DFT results

- CdZn(SCN)4 (space group P-1): r2SCAN formation energy 0.06 eV per atom